According to RPBE//rev-vdW-DF2, the reaction Ru(Me-amd)2(CO)2* → Ru(Me-amd)2(CO)* + CO* on Ru(0001) precovered with 5.7 CO per nm² (1.59 nm² cell, Me-amd: N,N'-dimethylacetamidinate) has a transition-state energy referenced to the vapor-phase reactant of 1.64 eV.